First-principles data

Crystal	Symmetry	Case	Theory	Result	experiment
BIn6	Imm2	-	r2SCAN	mass density 6.92 g/cm³; cohesive energy Ec 2.86 eV/atom; density of states at the Fermi level 0.39 per eV per atom	-
CrF7Sn	Imma	-	r2SCAN+U+rVV10	mass density 3.89 g/cm³; energy relative to competing phases 34 meV per atom	-
O6Sc2SiSr	C2/c	-	r2SCAN	mass density 3.89 g/cm³; energy relative to competing phases 112 meV per atom; cohesive energy Ec 6.61 eV/atom	-
P3Sc2Y2Zr	C2/m	-	r2SCAN+rVV10	mass density 4.34 g/cm³; cohesive energy Ec 5.37 eV/atom; density of states at the Fermi level 0.52 per eV per atom	-
NbAuSn2	Pmma	-	r2SCAN	mass density 9.60 g/cm³; energy relative to competing phases 228 meV per atom; cohesive energy Ec 4.02 eV/atom; density of states at the Fermi level 0.53 per eV per atom	-
B2GeSe5	P-1	-	r2SCAN+rVV10	mass density 4.41 g/cm³; energy relative to competing phases 30 meV per atom; cohesive energy Ec 3.98 eV/atom	-
AuBO2	P2_1/c	spin-paired calculation	r2SCAN+rVV10	mass density 7.64 g/cm³; cohesive energy Ec 5.45 eV/atom	-
Co4Er3Ga4	I-43m	-	r2SCAN	mass density 8.97 g/cm³; energy relative to competing phases 80 meV per atom; density of states at the Fermi level 0.64 per eV per atom	-
B20 CoSi	P213	-	revTPSS	mass density 6.89 g/cm³; density of states at the Fermi level 0.15 per eV per atom	density = 6.65 g/cm³ (cubic)
Gd2O7Si2	Pnma	-	r2SCAN	mass density 5.51 g/cm³; energy relative to competing phases -22 meV per atom; cohesive energy Ec 6.83 eV/atom	Gd2O7Si2 (Pna21): density = 5.33 g/cm³ (directly measured density)
InN3NdV	P4/nmm	-	r2SCAN	mass density 6.86 g/cm³	-
AuBaBi	F-43m	-	vdW-DF-cx	mass density 9.27 g/cm³; energy relative to competing phases 135 meV per atom; density of states at the Fermi level 0.04 per eV per atom	-